1. SnPbSe2 (P4/mmm): DFT (PBEsol) E_mix (ref. PbSe and SnSe, both Fm-3m) 7.423 meV/atom